Crystal  Symmetry  System  Theory  Remark  E_form [eV]
CaCuZnAl  R3m  neutral Cu vacancy, 32-atom cell, from the pure elements  HSE06  doubtful: it includes the strain energy of another functional's geometry  0.87